Calculated properties

Crystal	System	Theory	Remark	Initial-state ΔBE(O 1s) vs. the O mean in the defect-free film [eV]	Initial-state O 1s core-level binding energy shift relative to the same atom in the defect-free structure [eV]
a-InGaZnO4 (low density, 5.53 g/cc)	O atom (bonded to 1 In, 1 Ga and 2 Zn; 2.59 Å from the defect) at an O vacancy holding two H (charge 0; as two H on metals; the missing O was bonded to 2 In and 1 Zn; nearest metals In at 2.0 Å, Zn at 2.1 Å, In at 2.1 Å, Zn at 3.6 Å and Zn at 3.6 Å)	r2SCAN meta-GGA	not checked against measurements; a learned potential made the glass; with the core hole its sign may differ	0.39	0.31
amorphous phase of In-Ga-Zn-O with 3:1:2 cation stoichiometry	O atom (bonded to 3 In and 1 Zn; 3.50 Å from the defect) at interstitial H (charge -1; as H on metal; nearest metals Zn at 1.7 Å, In at 2.0 Å, Ga at 2.9 Å, Zn at 2.9 Å and Zn at 3.2 Å)	r2SCAN meta-GGA	not checked against measurements; a learned potential made the glass; usually not the lowest form at this charge; without the cell's charged background, about 0.2 eV higher per unit of positive charge; with the core hole its sign may differ	-0.03	0.05
amorphous phase of In-Ga-Zn-O with 2:1:1 cation stoichiometry	O atom (bonded to 1 In, 1 Ga and 1 Zn; 2.94 Å from the defect) at an O vacancy (charge 0; the missing O was bonded to 2 In and 2 Zn; nearest metals Zn at 1.6 Å, In at 1.9 Å, In at 2.2 Å, Zn at 2.4 Å and In at 3.5 Å)	r2SCAN meta-GGA	not checked against measurements; a learned potential made the glass; with the core hole its sign may differ	-0.14	0.24
amorphous In-Ga-Zn oxide (In:Ga:Zn = 4:1:1)	O atom (bonded to 3 In and 1 Zn; 3.40 Å from the defect) at an O vacancy holding one H (charge -1; as H on metal; the missing O was bonded to 2 In and 1 Ga; nearest metals In at 1.7 Å, In at 1.8 Å, In at 2.1 Å, In at 3.0 Å and In at 3.6 Å)	r2SCAN meta-GGA	not checked against measurements; a learned potential made the glass; it may ionize in a larger cell; metals trap two of the electrons, and in HSE06 such forms are almost never as stable as charge +1; without the cell's charged background, about 0.2 eV higher per unit of positive charge; with the core hole its sign may differ	0.16	-0.08
amorphous In-Ga-Zn oxide (In:Ga:Zn = 2:1:2)	O atom (bonded to 1 In and 2 Zn; 2.66 Å from the defect) at interstitial H (charge -1; as H on metal; nearest metals In at 1.8 Å, Zn at 1.8 Å, In at 3.0 Å, Zn at 3.1 Å and Zn at 3.2 Å)	r2SCAN meta-GGA	not checked against measurements; a learned potential made the glass; usually not the lowest form at this charge; without the cell's charged background, about 0.2 eV higher per unit of positive charge; with the core hole its sign may differ	-0.43	0.14
amorphous In-Zn oxide (In:Zn = 1:2)	O atom (bonded to 1 In and 3 Zn; 3.15 Å from the defect) at interstitial H (charge -1; as H on metal; nearest metals Zn at 1.6 Å, In at 1.9 Å, Zn at 2.7 Å, Zn at 2.8 Å and Zn at 2.8 Å)	r2SCAN meta-GGA	not checked against measurements; a learned potential made the glass; the structure isn't a minimum in HSE06; usually not the lowest form at this charge; without the cell's charged background, about 0.2 eV higher per unit of positive charge; with the core hole its sign may differ	0.37	-0.17
amorphous phase of In-Ga-Zn-O with 1:1:4 cation stoichiometry	O atom (bonded to 2 Ga and 1 Zn; 3.03 Å from the defect) at an O vacancy (charge +2; the missing O was bonded to 2 Ga and 1 Zn; nearest metals Zn at 2.6 Å, Ga at 3.0 Å, Zn at 3.1 Å, Ga at 3.1 Å and In at 3.1 Å)	r2SCAN meta-GGA	not checked against measurements; a learned potential made the glass; includes a lasting rearrangement of the glass; without the cell's charged background, about 0.2 eV higher per unit of positive charge; with the core hole its sign may differ	0.36	0.13
amorphous phase of In-Ga-Zn-O with 1:2:1 cation stoichiometry	O atom (bonded to 1 In and 2 Ga; to 2 In and 2 Ga without the defect; 3.16 Å from the defect) at an O vacancy (charge +2; the missing O was bonded to 3 In; nearest metals In at 2.3 Å, In at 2.5 Å, In at 2.7 Å, Ga at 3.3 Å and Ga at 3.9 Å)	r2SCAN meta-GGA	not checked against measurements; a learned potential made the glass; without the cell's charged background, about 0.2 eV higher per unit of positive charge; with the core hole its sign may differ	0.25	0.34
amorphous phase of In-Ga-Zn-O with 1:4:1 cation stoichiometry	O atom (bonded to 2 In and 1 Ga; 3.02 Å from the defect) at interstitial H (charge -1; as H on metal; nearest metals In at 1.9 Å, In at 2.0 Å, Zn at 2.8 Å, In at 2.9 Å and Ga at 3.2 Å)	r2SCAN meta-GGA	not checked against measurements; a learned potential made the glass; usually not the lowest form at this charge; without the cell's charged background, about 0.2 eV higher per unit of positive charge; with the core hole its sign may differ	-0.54	-0.01
amorphous In-Ga-Zn oxide (In:Ga:Zn = 4:2:3)	O atom (bonded to 2 In and 2 Zn; 3.49 Å from the defect) at interstitial H (charge +1; as a hydroxyl; nearest metals Ga at 2.5 Å, In at 2.5 Å, In at 2.6 Å, Ga at 2.7 Å and In at 2.8 Å)	r2SCAN meta-GGA	not checked against measurements; a learned potential made the glass; without the cell's charged background, about 0.2 eV higher per unit of positive charge; with the core hole its sign may differ	0.44	0.27
amorphous Ga2O3	O atom (bonded to 3 Ga; 3.69 Å from the defect) at an O vacancy holding one H (charge +1; as H on metal; the missing O was bonded to 3 Ga; nearest metals Ga at 1.8 Å, Ga at 2.0 Å, Ga at 2.3 Å, Ga at 3.1 Å and Ga at 3.2 Å)	r2SCAN meta-GGA	not checked against measurements; a learned potential made the glass; without the cell's charged background, about 0.2 eV higher per unit of positive charge; with the core hole its sign may differ	-0.04	-0.29
amorphous phase of In-Ga-Zn-O with 5:1:3 cation stoichiometry	O atom (bonded to 2 In and 2 Ga; to 2 In and 1 Ga without the defect; 3.47 Å from the defect) at an O vacancy (charge +2; the missing O was bonded to 1 Ga and 2 Zn; nearest metals Zn at 2.4 Å, Ga at 2.5 Å, Zn at 2.7 Å, Zn at 3.0 Å and Zn at 3.4 Å)	r2SCAN meta-GGA	not checked against measurements; a learned potential made the glass; includes a lasting rearrangement of the glass; without the cell's charged background, about 0.2 eV higher per unit of positive charge; with the core hole its sign may differ	0.39	0.25
a-In-Ga-O (cation ratio In:Ga = 1:1)	O atom (bonded to 3 In; to 4 In without the defect; 3.74 Å from the defect) at interstitial H (charge +1; as a hydroxyl; nearest metals In at 2.7 Å, In at 2.7 Å, In at 2.9 Å, Ga at 2.9 Å and In at 3.0 Å)	r2SCAN meta-GGA	not checked against measurements; a learned potential made the glass; without the cell's charged background, about 0.2 eV higher per unit of positive charge; with the core hole its sign may differ	-0.18	-0.25
a-In-Zn-O (cation ratio In:Zn = 1:5)	O atom (bonded to 1 In and 3 Zn; 3.50 Å from the defect) at interstitial H (charge +1; as a hydroxyl; nearest metals Zn at 2.4 Å, In at 2.8 Å, Zn at 2.8 Å, Zn at 2.8 Å and In at 2.9 Å)	r2SCAN meta-GGA	not checked against measurements; a learned potential made the glass; includes a lasting rearrangement of the glass; without the cell's charged background, about 0.2 eV higher per unit of positive charge; with the core hole its sign may differ	0.09	0.20
a-Ga-Zn-O (cation ratio Ga:Zn = 1:5)	O atom (bonded to 4 Zn; 3.26 Å from the defect) at interstitial H (charge -1; as a hydroxyl; nearest metals Zn at 2.4 Å, Zn at 2.4 Å, Zn at 2.6 Å, Zn at 2.6 Å and Zn at 3.3 Å)	r2SCAN meta-GGA	not checked against measurements; a learned potential made the glass; it may ionize in a larger cell; metals trap two of the electrons, and in HSE06 such forms are almost never as stable as charge +1; includes a lasting rearrangement of the glass; without the cell's charged background, about 0.2 eV higher per unit of positive charge; with the core hole its sign may differ	0.34	-0.06
amorphous In2O3	O atom (bonded to 3 In; 3.95 Å from the defect) at an O vacancy (charge +2; the missing O was bonded to 3 In; nearest metals In at 2.1 Å, In at 2.1 Å, In at 2.3 Å, In at 3.5 Å and In at 3.6 Å)	r2SCAN meta-GGA	not checked against measurements; a learned potential made the glass; includes a lasting rearrangement of the glass; without the cell's charged background, about 0.2 eV higher per unit of positive charge; with the core hole its sign may differ	-0.80	-0.49